a-InGaZnO4 (low density, 5.24 g/cc), O atom (bonded to 1 In, 1 Ga and 2 Zn; 3.83 Å from the defect) at interstitial H (charge -1; as a hydroxyl; nearest metals In at 2.6 Å, Zn at 2.6 Å, Ga at 3.0 Å, Ga at 3.0 Å and Ga at 3.1 Å)
functional: HSE06 on r2SCAN geometries
remark: such values missed their lab check; a learned potential made the glass; metals trap two of the electrons, and in HSE06 such forms are almost never as stable as charge +1
NQCC C_Q for ¹⁷O: 1.68 MHz